AgGa5Se4S4 (space group P-42m), temperature: 300 K | r2SCAN meta-GGA | lattice contribution to the thermal conductivity: 2.9 W/mK | phonon thermal conductivity of the isotopically pure crystal: 2.9 W/mK | lattice thermal conductivity of a polycrystal with 100 nm grains: 1.9 W/mK | lattice thermal diffusivity: 1.8 mm²/s | constant-volume volumetric heat capacity ρc_v: 1.62 MJ/(m³ K) | anharmonic phonon linewidth as a percentage of phonon frequency (weighted by heat capacity): 1.6
ZnAlSbTe (space group R3m), temperature: 600 K | r²SCAN+rVV10 | cubic anharmonic force as a percentage of the harmonic force at classical thermal displacements: 27 | % of heat-carrying phonon scattering from 4ph processes: 26 | percent of lattice heat conduction due to interband phonon tunneling: 1